Relaxed structures from a DFT study of Mo on Al's site in Al2SbAs (P-4m2)

They can include metastable forms and reference structures, such as a clean host or a free molecule. Learned potentials proposed many of the starting structures, and made any amorphous part.

A periodic cell (Al23As12MoSb12, charge +3), relaxed in r2SCAN+rVV10 with forces of up to 0.15 eV/Å left:
48
Lattice="-4.1789 -8.3578 -5.9181 4.1789 -8.3578 5.9181 -8.3578 4.1789 5.9181" pbc="T T T"
As -6.286 -6.267 -2.992
Al -2.151 -12.547 -1.623
Al -6.268 -8.424 -1.582
Al -2.096 -8.391 -1.57
Al -6.252 -4.125 -1.587
Al -2.103 -4.121 -1.57
Sb 0.011 -16.618 0.023
Sb -4.186 -12.524 0.015
Sb -4.188 -8.348 -0.006
Sb -8.354 -4.207 -0.009
Sb -4.188 -4.2 0.015
Sb 0.003 -12.63 0.074
Al -8.255 -2.088 1.547
Al -4.173 -10.434 1.59
Al -8.356 -6.29 1.589
Al -4.188 -6.287 1.612
Al -0.016 -6.267 1.597
Al -4.183 -2.11 1.594
Mo 0.008 -14.652 1.709
Al -0.006 -10.417 1.662
Al 0.001 -2.117 1.672
As -6.282 -10.434 2.928
As -10.389 -2.067 2.926
As -2.103 -10.437 2.962
As -10.421 -6.27 2.967
As -6.294 -6.276 2.961
As -2.091 -6.279 2.951
As -6.25 -2.097 2.971
As -2.098 -2.107 2.954
Al -6.2 -12.517 4.252
Al -6.226 -8.367 4.278
Al -2.082 -8.347 4.31
Al 2.012 -8.332 4.278
Al -6.263 -4.191 4.302
Al -2.086 -4.205 4.304
Al -6.277 -0.005 4.306
Sb -0.009 -8.382 5.933
Sb -4.178 -8.341 5.912
Sb -8.336 -4.191 5.904
Sb -4.175 -4.177 5.888
Sb -8.352 0.024 5.911
Sb -4.19 0.014 5.884
Al -0.092 -6.274 7.478
Al -4.186 -6.246 7.489
Al -4.174 -2.094 7.472
As -2.129 -6.27 8.888
As -6.248 -6.248 8.878
As -6.244 -2.071 8.854

A periodic cell (Al23As12MoSb12, charge +1, atomic moments summing to 1.7 μB), relaxed in r2SCAN+rVV10 with forces of up to 0.17 eV/Å left:
48
Lattice="-4.1789 -8.3578 -5.9181 4.1789 -8.3578 5.9181 -8.3578 4.1789 5.9181" pbc="T T T"
As -6.342 -6.27 -2.946
Al -2.112 -12.555 -1.609
Al -6.284 -8.396 -1.597
Al -2.081 -8.391 -1.576
Al -6.277 -4.151 -1.596
Al -2.083 -4.142 -1.575
Sb -4.189 -8.354 -0.016
Sb -8.363 -4.189 0.001
Sb -4.187 -4.185 -0.008
Al -0.001 -10.451 1.638
Al -4.181 -10.441 1.574
Al -8.351 -6.28 1.587
Al -4.183 -6.275 1.587
Al -0.003 -6.267 1.589
Al -8.297 -2.085 1.562
Al -4.179 -2.096 1.583
Al 0.011 -2.084 1.638
Mo 0.002 -14.622 1.71
As -6.271 -10.444 2.934
As -2.09 -6.268 2.943
As -2.105 -10.441 2.955
As -10.423 -6.279 2.969
As -6.274 -6.277 2.956
As -10.37 -2.091 2.988
As -6.251 -2.096 2.966
As -2.095 -2.102 2.95
Al -6.24 -12.517 4.288
Al -6.235 -8.372 4.293
Al -2.089 -8.349 4.3
Al 2.065 -8.337 4.309
Al -6.268 -4.189 4.312
Al -2.095 -4.186 4.304
Al -6.271 0 4.31
Sb -8.345 -12.507 5.932
Sb -8.343 -8.382 5.93
Sb -0.01 -8.368 5.912
Sb -4.167 -8.346 5.91
Sb -8.346 -4.199 5.921
Sb -4.179 -4.179 5.901
Sb -0.01 -4.172 5.908
Sb -8.346 0.022 5.92
Sb -4.191 -0.001 5.91
Al -4.19 -6.257 7.495
Al -0.071 -6.266 7.474
Al -4.182 -2.094 7.49
As -6.254 -6.256 8.885
As -2.118 -6.262 8.883
As -6.264 -2.087 8.862

A periodic cell (Al23As12MoSb12, charge -1, atomic moments summing to 1.8 μB), relaxed in r2SCAN+rVV10 with forces of up to 0.20 eV/Å left:
48
Lattice="-4.1789 -8.3578 -5.9181 4.1789 -8.3578 5.9181 -8.3578 4.1789 5.9181" pbc="T T T"
Mo -4.173 -6.263 -3.978
As -6.485 -6.279 -2.981
Al -6.31 -4.185 -1.656
Al -2.047 -12.555 -1.577
Al -6.302 -8.369 -1.648
Al -2.041 -8.36 -1.625
Al -2.054 -4.183 -1.624
Sb -4.181 -8.343 -0.067
Sb -4.187 -4.197 -0.064
Sb -8.36 -4.171 -0.01
Sb -0.004 -16.567 0.09
Sb 0.004 -12.673 0.087
Al -4.201 -10.434 1.545
Al -4.122 -2.103 1.542
Al -0.01 -10.499 1.578
Al -8.345 -6.262 1.585
Al -4.191 -6.272 1.562
Al 0.004 -6.266 1.58
Al -8.214 -2.086 1.573
Al 0.051 -2.037 1.574
As -6.271 -10.437 2.941
As -2.12 -10.441 2.925
As -2.098 -6.266 2.931
As -2.055 -2.104 2.924
As 2.06 -10.437 2.98
As -10.411 -6.282 2.975
As -6.264 -6.276 2.965
As 2.081 -6.27 2.96
As -10.223 -2.095 2.966
As -6.164 -2.097 2.956
Al -6.316 -12.502 4.344
Al -6.303 -8.373 4.343
Al -2.097 -8.361 4.281
Al 2.119 -8.343 4.346
Al -6.258 -4.181 4.317
Al -2.086 -4.175 4.289
Al -6.268 -0.005 4.319
Sb -4.169 -8.354 5.901
Sb -0.02 -8.352 5.896
Sb -8.341 -4.198 5.931
Sb -4.167 -4.184 5.913
Sb -0.008 -4.185 5.897
Sb -8.345 0.017 5.929
Sb -4.178 -0.005 5.919
Al -4.242 -6.272 7.512
Al -0.169 -6.265 7.498
Al -4.193 -2.093 7.51
As -2.197 -6.255 8.912

A periodic cell (Al23As12MoSb12, charge -1, atomic moments summing to 2.9 μB), relaxed in r2SCAN+rVV10 with forces of up to 0.18 eV/Å left:
48
Lattice="-4.1789 -8.3578 -5.9181 4.1789 -8.3578 5.9181 -8.3578 4.1789 5.9181" pbc="T T T"
Mo -4.173 -6.271 -4.12
As -6.444 -6.276 -2.924
Al -2.081 -12.537 -1.636
Al -6.297 -8.336 -1.589
Al -2.047 -8.332 -1.581
Al -6.313 -4.205 -1.594
Al -2.057 -4.193 -1.577
Sb -8.372 -8.357 0.029
Sb -4.174 -8.343 -0.023
Sb -8.387 -4.153 0.014
Sb -4.182 -4.177 -0.025
Sb 0.02 -4.132 0.037
Al -4.178 -10.45 1.553
Al -0.011 -10.546 1.585
Al -4.178 -6.258 1.576
Al -0.002 -6.269 1.576
Al -8.358 -6.248 1.595
Al -8.275 -2.078 1.612
Al -4.139 -2.087 1.577
Al 0.025 -1.996 1.597
As -2.105 -10.476 2.947
As -6.257 -10.449 2.926
As -6.258 -6.253 2.95
As -2.09 -6.267 2.947
As 2.075 -6.28 2.94
As 2.064 -10.487 2.958
As -10.432 -6.232 2.971
As -10.274 -2.082 3.021
As -6.196 -2.086 2.97
As -2.066 -2.068 2.961
Al -6.287 -12.529 4.302
Al -6.267 -8.361 4.289
Al -2.09 -8.373 4.291
Al 2.073 -8.377 4.285
Al -6.258 -4.177 4.322
Al -2.074 -4.17 4.303
Al -6.268 0.006 4.329
Sb -8.384 -12.448 5.873
Sb -8.354 -8.455 5.865
Sb -4.174 -8.37 5.894
Sb -0.009 -8.359 5.896
Sb -8.331 -4.226 5.949
Sb -4.162 -4.184 5.913
Sb 0.012 -4.196 5.896
Al -4.226 -6.285 7.497
Al -0.098 -6.278 7.507
Al -4.19 -2.096 7.512
As -2.163 -6.276 8.874

A periodic cell (Al23As12MoSb12, charge -3, atomic moments summing to 1.8 μB), relaxed in r2SCAN+rVV10 with forces of up to 0.20 eV/Å left:
48
Lattice="-4.1789 -8.3578 -5.9181 4.1789 -8.3578 5.9181 -8.3578 4.1789 5.9181" pbc="T T T"
Mo -4.164 -6.269 -4.14
As -6.355 -6.274 -2.901
Al -2.049 -12.529 -1.674
Al -6.271 -8.345 -1.585
Al -2.077 -8.331 -1.602
Al -6.294 -4.188 -1.59
Al -2.089 -4.188 -1.598
Sb -0.037 -16.594 -0.018
Sb -4.132 -12.56 -0.019
Sb 0.007 -8.39 0.018
Sb -8.371 -8.347 0.02
Sb -4.167 -8.347 0.011
Sb -8.402 -4.152 -0.008
Sb -4.179 -4.168 0.006
Sb -0.003 -4.146 0.024
Al -0.019 -10.554 1.549
Al -4.172 -10.464 1.577
Al -4.175 -6.252 1.606
Al -0.01 -6.269 1.568
Al -8.363 -6.235 1.597
Al -8.311 -2.088 1.621
Al -4.136 -2.073 1.604
Al 0.01 -1.99 1.564
As -6.263 -10.452 2.929
As 2.055 -10.5 2.933
As -2.091 -10.469 2.956
As -2.083 -6.268 2.964
As -10.45 -6.218 2.951
As -6.267 -6.24 2.959
As -10.333 -2.081 3.023
As -6.211 -2.081 2.966
As -2.057 -2.075 2.976
Al -6.327 -12.541 4.292
Al -6.307 -8.36 4.287
Al -2.077 -8.375 4.309
Al 2.109 -8.393 4.254
Al -6.263 -4.164 4.323
Al -2.055 -4.175 4.317
Al -6.277 0.004 4.326
Sb -8.373 -8.492 5.888
Sb -4.189 -8.38 5.885
Sb 0.027 -8.357 5.895
Sb -4.159 -4.184 5.915
Al -4.218 -6.296 7.5
Al -0.039 -6.284 7.535
Al -4.191 -2.086 7.515
As -6.289 -2.105 8.841
As -2.147 -6.289 8.865

A periodic cell (Al23As12MoSb12, charge -3, atomic moments summing to 3.2 μB), relaxed in r2SCAN+rVV10 with forces of up to 0.10 eV/Å left:
48
Lattice="-4.1789 -8.3578 -5.9181 4.1789 -8.3578 5.9181 -8.3578 4.1789 5.9181" pbc="T T T"
Mo -4.195 -6.207 -3.989
As -2.098 -10.401 -2.973
As -6.511 -6.286 -2.899
Al -2.045 -12.512 -1.646
Al -6.288 -8.337 -1.616
Al -2.059 -8.324 -1.615
Al -6.277 -4.215 -1.645
Al -2.071 -4.21 -1.623
Sb -0.012 -16.579 0.008
Sb -8.358 -8.366 0.036
Sb 0.009 -8.393 0.039
Sb -4.175 -8.342 -0.025
Sb -8.363 -4.153 -0.007
Sb -4.176 -4.181 -0.032
Sb -0.002 -4.139 0.041
Al -0.002 -10.565 1.541
Al 0.021 -1.977 1.548
Al -4.188 -10.447 1.568
Al -4.174 -6.253 1.58
Al 0.012 -6.267 1.582
Al -8.363 -6.241 1.594
Al -8.273 -2.09 1.611
Al -4.133 -2.098 1.585
As -6.268 -10.459 2.946
As -2.091 -10.469 2.927
As 2.052 -10.489 2.943
As -6.252 -6.249 2.943
As -2.083 -6.274 2.953
As 2.078 -6.287 2.967
As -10.235 -2.092 3.028
As -6.193 -2.082 2.97
As -2.053 -2.078 2.953
Al -6.317 -12.544 4.327
Al -6.305 -8.353 4.291
Al -2.093 -8.385 4.29
Al 2.138 -8.398 4.302
Al -6.273 -4.174 4.319
Al -2.072 -4.171 4.3
Al -6.271 0.004 4.334
Sb -8.361 -8.461 5.869
Sb -4.191 -8.37 5.894
Sb 0.012 -8.375 5.882
Sb -4.169 -4.18 5.915
Sb 0.028 -4.19 5.891
Al -4.228 -6.286 7.504
Al -0.109 -6.288 7.495
Al -4.2 -2.095 7.534
As -2.161 -6.282 8.873

A periodic cell (Al23As12MoSb12, charge -2, atomic moments summing to 2.5 μB), relaxed in r2SCAN+rVV10 with forces of up to 0.14 eV/Å left:
48
Lattice="-4.1789 -8.3578 -5.9181 4.1789 -8.3578 5.9181 -8.3578 4.1789 5.9181" pbc="T T T"
Mo -4.182 -6.268 -4.028
As -6.464 -6.277 -2.911
Al -2.041 -12.539 -1.645
Al -6.276 -8.347 -1.606
Al -2.057 -8.332 -1.604
Al -6.296 -4.195 -1.612
Al -2.072 -4.195 -1.601
Sb -0.031 -16.57 0.014
Sb -0.004 -12.691 0.001
Sb -8.366 -8.356 0.015
Sb 0.017 -8.395 0.029
Sb -4.167 -8.342 -0.017
Sb -8.391 -4.156 -0.009
Sb -4.18 -4.176 -0.021
Sb 0.01 -4.136 0.031
Al -0.008 -10.554 1.558
Al -4.177 -10.451 1.558
Al -4.179 -6.256 1.585
Al 0.003 -6.265 1.568
Al -8.358 -6.245 1.586
Al -8.272 -2.083 1.596
Al -4.128 -2.086 1.579
Al 0.033 -1.987 1.576
As -2.097 -10.466 2.942
As -6.264 -10.449 2.926
As 2.056 -10.486 2.957
As -2.084 -6.268 2.95
As -10.428 -6.232 2.967
As -6.266 -6.247 2.957
As -10.263 -2.086 3.017
As -6.194 -2.088 2.962
As -2.054 -2.079 2.959
Al -6.329 -12.525 4.31
Al -6.307 -8.365 4.296
Al -2.084 -8.375 4.292
Al 2.11 -8.377 4.283
Al -6.263 -4.17 4.324
Al -2.063 -4.172 4.301
Al -6.275 -0.002 4.326
Sb -4.184 -8.368 5.884
Sb 0.006 -8.359 5.89
Sb -4.159 -4.184 5.911
Sb 0.029 -4.194 5.89
Al -4.236 -6.287 7.498
Al -0.109 -6.277 7.504
Al -4.194 -2.09 7.509
As -2.176 -6.279 8.88
As -6.281 -2.102 8.856

A periodic cell (Al23As12MoSb12, charge -2, atomic moments summing to 3.4 μB), relaxed in r2SCAN+rVV10 with forces of up to 0.22 eV/Å left:
48
Lattice="-4.1789 -8.3578 -5.9181 4.1789 -8.3578 5.9181 -8.3578 4.1789 5.9181" pbc="T T T"
As -6.523 -6.346 -2.919
Al -6.232 -4.256 -1.691
Al -2.07 -12.514 -1.649
Al -6.318 -8.376 -1.597
Al -2.04 -8.344 -1.602
Al -2.07 -4.23 -1.637
Sb -4.177 -8.353 -0.041
Sb 0.018 -8.377 0.039
Sb -8.318 -4.162 -0.033
Sb -4.163 -4.182 -0.042
Sb -0.004 -4.14 0.023
Sb -0.01 -16.557 0.065
Sb -8.373 -8.373 0.052
Al 0.017 -1.997 1.547
Al -4.191 -10.453 1.553
Al -0.004 -10.529 1.569
Al -4.168 -6.255 1.559
Al 0.007 -6.257 1.58
Al -8.35 -6.235 1.587
Al -8.263 -2.105 1.601
Al -4.136 -2.103 1.575
Mo -0.041 -14.422 1.907
As -6.259 -10.458 2.949
As -2.104 -10.475 2.924
As -2.088 -6.282 2.947
As -10.45 -6.233 2.937
As -6.238 -6.243 2.939
As -2.061 -2.1 2.949
As 2.055 -10.474 2.97
As 2.072 -6.287 2.967
As -10.252 -2.121 3
As -6.189 -2.089 2.972
Al -2.093 -8.392 4.287
Al 2.136 -8.379 4.34
Al -6.266 -8.345 4.286
Al -6.264 -4.175 4.333
Al -2.079 -4.186 4.305
Al -6.273 -0.001 4.342
Al -6.31 -12.533 4.366
Sb -8.351 -8.358 5.819
Sb -4.174 -8.373 5.902
Sb -0.007 -8.374 5.888
Sb -4.165 -4.191 5.928
Sb 0.016 -4.2 5.892
Al -4.241 -6.292 7.516
Al -0.142 -6.291 7.503
Al -4.196 -2.102 7.544
As -2.185 -6.271 8.899

A periodic cell (Al23As12MoSb12, atomic moments summing to 2.4 μB), relaxed in r2SCAN+rVV10 with forces of up to 0.21 eV/Å left:
48
Lattice="-4.1789 -8.3578 -5.9181 4.1789 -8.3578 5.9181 -8.3578 4.1789 5.9181" pbc="T T T"
Mo -4.168 -6.261 -4.049
As -6.478 -6.277 -3.008
Al -2.09 -12.555 -1.582
Al -6.308 -8.361 -1.634
Al -2.041 -8.358 -1.604
Al -6.31 -4.192 -1.64
Al -2.048 -4.183 -1.604
Sb -4.185 -8.345 -0.062
Sb -4.184 -4.199 -0.059
Sb -0.002 -16.622 0.041
Sb 0.006 -12.617 0.036
Sb -8.352 -4.179 0.005
Al -4.199 -10.434 1.547
Al -4.134 -2.105 1.546
Al -0.013 -10.484 1.619
Al -8.344 -6.271 1.594
Al -4.189 -6.275 1.562
Al 0 -6.268 1.59
Al -8.199 -2.084 1.573
Al 0.039 -2.051 1.612
As -6.268 -10.438 2.94
As -2.125 -10.45 2.936
As -2.099 -6.268 2.93
As -2.07 -2.095 2.932
As 2.069 -10.439 2.984
As -10.413 -6.278 2.979
As -6.261 -6.28 2.963
As 2.085 -6.269 2.958
As -10.224 -2.093 2.952
As -6.167 -2.098 2.967
Al -6.273 -12.503 4.331
Al -6.262 -8.373 4.329
Al -2.102 -8.357 4.284
Al 2.078 -8.339 4.339
Al -6.252 -4.188 4.317
Al -2.097 -4.178 4.29
Al -6.263 -0.001 4.321
Sb -0.032 -8.356 5.902
Sb -4.163 -8.35 5.912
Sb -8.334 -4.206 5.932
Sb -4.169 -4.182 5.914
Sb -0.025 -4.181 5.899
Sb -8.339 0.023 5.933
Sb -4.181 -0.001 5.924
Al -4.234 -6.264 7.511
Al -0.179 -6.264 7.487
Al -4.188 -2.094 7.506
As -2.191 -6.253 8.913

A periodic cell (Al23As12MoSb12, charge +2, atomic moments summing to 1.2 μB), relaxed in r2SCAN+rVV10 with forces of up to 0.15 eV/Å left:
48
Lattice="-4.1789 -8.3578 -5.9181 4.1789 -8.3578 5.9181 -8.3578 4.1789 5.9181" pbc="T T T"
As -6.347 -6.264 -2.98
Al -2.107 -12.549 -1.621
Al -6.272 -8.408 -1.606
Al -2.073 -8.387 -1.578
Al -6.266 -4.129 -1.605
Al -2.082 -4.132 -1.58
Sb 0.013 -16.663 0.031
Sb 0.009 -12.565 0.035
Sb -4.185 -8.344 -0.027
Sb -8.367 -4.192 -0.029
Sb -4.188 -4.19 -0.011
Al -4.171 -10.433 1.575
Al 0.002 -10.434 1.639
Al -8.361 -6.275 1.599
Al -4.184 -6.277 1.599
Al -0.001 -6.262 1.577
Al -8.279 -2.077 1.564
Al -4.172 -2.097 1.582
Al 0.014 -2.083 1.629
Mo 0 -14.617 1.73
As -6.264 -10.438 2.92
As -2.102 -10.429 2.949
As -2.084 -6.267 2.931
As -2.088 -2.103 2.937
As -10.427 -6.272 2.968
As -6.283 -6.273 2.955
As -10.364 -2.087 2.967
As -6.242 -2.093 2.956
Al -6.254 -12.506 4.27
Al -6.25 -8.372 4.281
Al -2.081 -8.337 4.292
Al 2.071 -8.318 4.295
Al -6.278 -4.184 4.302
Al -2.09 -4.191 4.288
Al -6.286 0 4.3
Sb -0.004 -8.369 5.905
Sb -4.172 -8.343 5.885
Sb -8.342 -4.195 5.914
Sb -4.178 -4.176 5.878
Sb -0.006 -4.162 5.896
Sb -8.35 0.026 5.913
Sb -4.19 0.014 5.878
Al -4.204 -6.253 7.5
Al -0.1 -6.261 7.473
Al -4.174 -2.091 7.49
As -6.257 -2.072 8.847
As -2.138 -6.259 8.88
As -6.258 -6.243 8.888

A periodic cell (Al23As12MoSb12, charge -2, atomic moments summing to 3.4 μB), relaxed in r2SCAN+rVV10 with forces of up to 0.18 eV/Å left:
48
Lattice="-4.1789 -8.3578 -5.9181 4.1789 -8.3578 5.9181 -8.3578 4.1789 5.9181" pbc="T T T"
As -6.539 -6.404 -2.919
Al -2.068 -12.511 -1.651
Al -6.18 -4.293 -1.744
Al -6.331 -8.418 -1.578
Al -2.039 -8.346 -1.599
Al -2.072 -4.233 -1.641
Sb -8.282 -4.171 -0.061
Sb -4.179 -8.359 -0.041
Sb 0.022 -8.366 0.035
Sb -4.159 -4.189 -0.039
Sb -0.008 -4.124 0.023
Sb -0.007 -16.506 0.107
Al -4.187 -10.461 1.55
Al 0.003 -10.515 1.575
Al -4.163 -6.261 1.554
Al -8.348 -6.231 1.574
Al 0.008 -6.246 1.579
Al -8.273 -2.118 1.588
Al -4.144 -2.111 1.578
Al 0.011 -1.979 1.553
Mo -0.075 -14.332 1.928
As -6.257 -10.457 2.946
As -2.101 -10.483 2.917
As -2.085 -6.296 2.947
As -10.446 -6.229 2.932
As -6.236 -6.236 2.927
As 2.062 -10.464 2.982
As 2.07 -6.288 2.973
As -10.271 -2.126 2.985
As -6.201 -2.088 2.969
As -2.068 -2.121 2.954
Al -2.093 -8.406 4.285
Al -6.251 -8.338 4.269
Al -6.26 -4.173 4.329
Al -2.074 -4.207 4.306
Al -6.28 0 4.341
Al -6.309 -12.519 4.387
Al 2.142 -8.368 4.364
Sb -8.335 -8.329 5.801
Sb -4.173 -8.373 5.904
Sb -0.016 -8.38 5.895
Sb -4.162 -4.19 5.926
Sb 0.021 -4.212 5.896
Sb -4.207 -0.023 5.975
Al -4.243 -6.29 7.517
Al -0.158 -6.298 7.51
Al -4.199 -2.107 7.548
As -2.197 -6.26 8.912

A periodic cell (Al47As24MoSb24, charge +1, atomic moments summing to 1.7 μB), relaxed in r2SCAN+rVV10:
96
Lattice="0 8.3578 11.8363 8.3578 -12.5367 0 8.3578 12.5367 0" pbc="T T T"
Sb 8.358 -12.464 0.013
Sb 8.36 -8.432 0.011
Sb 4.179 -4.177 0.009
Sb 8.361 -4.215 0.007
Sb 12.538 -4.179 0.008
Sb 4.185 -0.007 0.003
Sb 8.36 -0.01 0.006
Sb 12.533 -0.008 0.004
Sb 4.187 4.192 0.003
Sb 8.359 4.191 0.007
Sb 12.532 4.192 0.002
Sb 8.359 8.394 0.007
Al 8.361 -6.298 1.625
Al 4.186 -2.092 1.604
Al 8.359 -2.108 1.598
Al 12.532 -2.094 1.603
Al 4.241 2.093 1.573
Al 8.36 2.091 1.591
Al 12.48 2.093 1.572
Al 4.188 6.274 1.605
Al 8.359 6.288 1.6
Al 12.532 6.275 1.604
Al 8.359 10.477 1.626
Mo 8.358 -10.447 1.727
As 6.265 -6.262 2.963
As 10.455 -6.263 2.965
As 6.272 -2.091 2.963
As 10.445 -2.091 2.963
As 2.157 2.092 2.987
As 6.286 2.092 2.975
As 10.433 2.092 2.974
As 14.562 2.091 2.987
As 6.273 6.27 2.965
As 10.444 6.271 2.963
As 6.264 10.442 2.963
As 10.453 10.443 2.966
Al 6.268 -4.173 4.33
Al 10.45 -4.173 4.331
Al 2.095 -0.031 4.344
Al 6.27 -0.005 4.325
Al 10.446 -0.004 4.324
Al 14.623 -0.032 4.343
Al 2.101 4.213 4.348
Al 6.273 4.186 4.331
Al 10.444 4.186 4.329
Al 14.62 4.213 4.346
Al 6.272 8.352 4.332
Al 10.445 8.352 4.331
Sb 8.359 -4.179 5.918
Sb 4.187 0.004 5.929
Sb 8.359 0.002 5.917
Sb 12.53 0.008 5.928
Sb 0.003 4.181 5.926
Sb 4.192 4.179 5.938
Sb 8.36 4.178 5.926
Sb 12.527 4.178 5.935
Sb 4.183 8.351 5.923
Sb 8.359 8.36 5.926
Sb 12.536 8.352 5.921
Sb 8.359 12.539 5.927
Al 8.359 -6.26 7.52
Al 8.359 -2.088 7.503
Al 4.177 2.088 7.532
Al 8.359 2.085 7.516
Al 12.542 2.09 7.531
Al 4.183 6.273 7.53
Al 8.359 6.269 7.519
Al 12.536 6.274 7.527
Al 4.197 10.444 7.511
Al 8.359 10.446 7.522
Al 12.523 10.442 7.511
Al 8.36 14.63 7.523
As 6.266 -2.089 8.862
As 10.452 -2.088 8.859
As 6.276 2.086 8.889
As 10.443 2.086 8.887
As 2.085 6.275 8.889
As 6.274 6.262 8.888
As 10.445 6.262 8.885
As 14.632 6.275 8.888
As 6.273 10.448 8.887
As 10.445 10.448 8.886
As 6.274 14.634 8.888
As 10.444 14.633 8.888
Al 6.243 -0.015 10.226
Al 10.476 -0.015 10.225
Al 2.116 8.377 10.226
Al 6.275 8.354 10.242
Al 10.443 8.354 10.241
Al 14.6 8.375 10.226
Al 6.276 12.541 10.242
Al 10.441 12.54 10.242
Al 2.092 4.185 10.252
Al 6.267 4.175 10.254
Al 10.451 4.175 10.25
Al 14.625 4.186 10.253

A periodic cell (Al47As24MoSb24, charge -1, atomic moments summing to 2.9 μB), relaxed in r2SCAN+rVV10:
96
Lattice="0 8.3578 11.8363 8.3578 -12.5367 0 8.3578 12.5367 0" pbc="T T T"
Sb 4.175 -4.174 0.009
Sb 8.355 -4.227 0.021
Sb 12.536 -4.174 0.008
Sb 4.172 0.007 -0.001
Sb 8.356 -0.008 0.013
Sb 8.357 4.191 0.001
Sb 8.357 8.413 0.013
Al 8.357 -6.367 1.583
Al 4.174 -2.078 1.602
Al 8.356 -2.111 1.601
Al 12.537 -2.078 1.601
Al 4.255 2.091 1.606
Al 8.356 2.094 1.601
Al 12.455 2.088 1.605
Al 4.172 6.259 1.592
Al 8.355 6.295 1.588
Al 12.538 6.258 1.591
Al 8.355 10.545 1.589
Mo 8.359 -10.447 1.849
As 6.267 -6.289 2.958
As 10.444 -6.287 2.961
As 6.266 -2.092 2.967
As 10.445 -2.092 2.968
As 2.272 2.094 3.017
As 6.313 2.091 2.977
As 10.398 2.091 2.978
As 14.442 2.089 3.012
As 6.266 6.273 2.955
As 10.443 6.274 2.955
As 6.267 10.468 2.966
As 10.442 10.469 2.966
Al 6.267 -4.196 4.317
Al 10.442 -4.194 4.319
Al 2.113 0.026 4.336
Al 6.27 -0.001 4.337
Al 10.44 -0.001 4.337
Al 14.597 0.024 4.336
Al 2.115 4.162 4.335
Al 6.271 4.186 4.328
Al 10.438 4.186 4.327
Al 14.598 4.159 4.331
Al 6.266 8.369 4.314
Al 10.44 8.37 4.314
Sb 8.356 -8.364 5.902
Sb 8.354 -4.187 5.92
Sb 4.19 -0.012 5.947
Sb 8.356 -0.003 5.936
Sb 12.521 -0.013 5.947
Sb 4.196 4.197 5.939
Sb 8.356 4.186 5.927
Sb 12.517 4.198 5.934
Sb 4.179 8.348 5.914
Sb 12.53 8.35 5.912
Sb 8.354 8.367 5.918
Sb 8.355 12.553 5.906
Al 8.354 -6.282 7.514
Al 8.354 -2.099 7.523
Al 4.182 2.098 7.519
Al 8.357 2.095 7.526
Al 12.531 2.099 7.516
Al 4.194 6.272 7.534
Al 8.354 6.277 7.52
Al 12.515 6.273 7.529
Al 4.17 10.432 7.523
Al 12.54 10.433 7.522
Al 8.354 10.465 7.509
Al 8.356 14.634 7.514
As 6.261 -2.101 8.877
As 10.447 -2.1 8.878
As 6.265 2.095 8.887
As 10.449 2.096 8.886
As 2.092 6.267 8.877
As 6.278 6.277 8.899
As 10.431 6.276 8.896
As 14.614 6.263 8.873
As 6.268 10.448 8.881
As 10.441 10.448 8.879
As 6.267 14.633 8.879
As 10.443 14.633 8.88
Al 6.277 -0.009 10.237
Al 10.433 -0.007 10.237
Al 2.086 4.186 10.244
Al 14.625 4.185 10.245
Al 2.069 8.357 10.245
Al 14.635 8.353 10.24
Al 6.265 12.544 10.241
Al 10.447 12.543 10.24
Al 6.269 4.178 10.253
Al 10.441 4.179 10.251
Al 6.267 8.364 10.255
Al 10.442 8.363 10.252
Sb 8.349 -4.051 11.83
Sb 8.355 -0.135 11.824
Sb 12.538 8.363 11.833
Sb 4.176 12.527 11.828
Sb 12.537 12.525 11.829

A periodic cell (Al47As24MoSb24, atomic moments summing to 2.4 μB), relaxed in r2SCAN+rVV10:
96
Lattice="0 8.3578 11.8363 8.3578 -12.5367 0 8.3578 12.5367 0" pbc="T T T"
Sb 8.358 -12.408 0.048
Sb 8.359 -8.485 0.047
Sb 4.177 -4.174 0.001
Sb 8.361 -4.219 0.011
Sb 12.543 -4.176 0
Sb 8.359 -0.004 0.001
Sb 8.361 8.405 0.009
Al 8.361 -6.328 1.605
Al 4.189 -2.083 1.594
Al 8.362 -2.106 1.593
Al 12.533 -2.085 1.593
Al 4.321 2.093 1.576
Al 8.361 2.097 1.59
Al 12.399 2.092 1.576
Al 4.188 6.269 1.593
Al 8.36 6.293 1.592
Al 12.531 6.27 1.592
Al 8.361 10.511 1.605
Mo 8.361 -10.445 1.88
As 2.293 2.097 2.941
As 14.428 2.094 2.939
As 6.262 -6.268 2.956
As 10.458 -6.267 2.958
As 6.275 -2.09 2.961
As 10.447 -2.091 2.962
As 6.332 2.094 2.987
As 10.387 2.094 2.988
As 6.274 6.273 2.961
As 10.445 6.274 2.96
As 6.263 10.453 2.957
As 10.458 10.453 2.958
Al 6.27 -4.18 4.323
Al 10.45 -4.18 4.325
Al 2.13 0.01 4.309
Al 6.279 -0.005 4.333
Al 10.438 -0.006 4.333
Al 14.591 0.009 4.309
Al 2.133 4.181 4.315
Al 6.278 4.191 4.335
Al 10.439 4.191 4.335
Al 14.588 4.179 4.312
Al 6.269 8.363 4.322
Al 10.449 8.364 4.322
Sb 8.361 -8.359 5.872
Sb 8.359 -4.176 5.918
Sb 4.192 -0.001 5.935
Sb 8.358 -0.009 5.936
Sb 12.527 0 5.933
Sb 4.195 4.188 5.943
Sb 8.359 4.182 5.937
Sb 12.524 4.186 5.94
Sb 4.183 8.357 5.92
Sb 8.36 8.366 5.915
Sb 12.538 8.358 5.918
Sb 8.361 12.561 5.87
Al 8.36 -6.274 7.499
Al 8.359 -2.096 7.528
Al 4.19 2.09 7.529
Al 8.361 2.084 7.527
Al 12.532 2.09 7.527
Al 4.182 6.278 7.532
Al 8.36 6.277 7.517
Al 12.538 6.279 7.529
Al 4.183 10.444 7.52
Al 12.537 10.444 7.52
Al 8.36 10.472 7.487
Al 8.361 14.639 7.487
As 6.266 -2.093 8.883
As 10.453 -2.091 8.882
As 6.278 2.078 8.9
As 10.444 2.077 8.899
As 2.08 6.282 8.885
As 6.277 6.267 8.885
As 10.443 6.268 8.883
As 14.637 6.281 8.884
As 6.28 10.456 8.87
As 10.439 10.458 8.869
As 6.28 14.642 8.866
As 10.441 14.641 8.866
Al 2.087 4.19 10.24
Al 6.272 4.175 10.25
Al 10.448 4.175 10.247
Al 14.633 4.19 10.241
Al 6.278 8.361 10.233
Al 10.438 8.361 10.231
Al 6.281 12.553 10.225
Al 10.439 12.553 10.226
Al 6.271 -0.021 10.265
Al 10.449 -0.02 10.266
Al 2.084 8.375 10.262
Al 14.631 8.373 10.261
Sb 4.194 8.359 11.829
Sb 12.521 8.358 11.828
Sb 4.204 12.542 11.828
Sb 12.519 12.541 11.829
Sb 8.361 12.553 11.833
